Computed values

According to r2SCAN+rVV10 shifted to the HSE06 gap, NaC3H2O3N3·H2O [P-1] has a static refractive index n(0) of 1.66, an optical dielectric constant of 2.75, a RI at 589 nm of 1.68, a static electronic birefringence of 0.367, an optical birefringence at 589 nm of 0.396 and an Abbe number V_d of 39.
At the r2SCAN+rVV10 shifted to the HSE06 gap level, Na2AgPaSe4 [P2/m] shows a static refractive index n(0) of 2.66, an optical dielectric constant of 7.10, a RI at 589 nm of 2.98, a static electronic birefringence of 0.433, an optical birefringence at 589 nm of 1.415 and a direct absorption onset at α = 1 μm⁻¹ of 1.60 eV.
According to r2SCAN+rVV10 shifted to the HSE06 gap, Tl2ICl [R3m] has a static refractive index n(0) of 2.27, an optical dielectric constant of 5.14, a RI at 589 nm of 2.42, a static electronic birefringence of 0.115, an optical birefringence at 589 nm of 0.151 and an Abbe number V_d of 11.
According to r2SCAN+U shifted to the HSE06 gap, Mg2FeO3 [Cm] has a static refractive index n(0) of 1.87, an optical dielectric constant of 3.48, a RI at 589 nm of 1.90, a static electronic birefringence of 0.022, an optical birefringence at 589 nm of 0.033 and an Abbe number V_d of 31. In the lab, Mg2FeO3 (phase not stated) shows a refractive index of 1.95 (at 589 nm).